Calculated properties

| Crystal | Space group | Method | Result |
|---|---|---|---|
| GaAlTe2 | P-6m2 | r2SCAN+rVV10 | basal-plane hole effective mass 1.1 m_0; hole mass parallel to the c-axis 0.15 m_0 |
| ReHgNaO4 | Cmcm, No. 63 | r2SCAN+rVV10 | hole mass parallel to the c-axis 1.7 m_0; mh* (∥ a) 2.7 m_0; hole effective mass along the b axis 15 m_0 |